DFT results

We ran transition-state theory on r2SCAN+rVV10 on one Cl atom on free-standing graphene with a divacancy whose 4 rim atoms each carry one H (remark: not checked against measurements; the atom probably desorbs more easily than it passes; rough, by a factor of ten or more; no tunnelling) and found that its base-10 logarithm of the through-sheet barrier-crossing rate in s⁻¹ (from the landing position, 25 °C) is -54.1, its log10(A / s⁻¹) for passage through the sheet from the landing site at 25 °C is 11.9, its base-10 logarithm of the through-sheet barrier-crossing rate in s⁻¹ (from the landing position, 400 °C) is -17.3 and its log10(A / s⁻¹) for passage through the sheet from the landing site at 400 °C is 11.9.